DFT results

compound, symmetry, theory, result
tetragonal Fe1 O6 Re1 Rh1, #113, r²SCAN+rVV10, net spin moment 0.00 Bohr magnetons per atom
monoclinic Al1 Fe8 Rh3, #6, r²SCAN, V/N 12.6 A^3/atom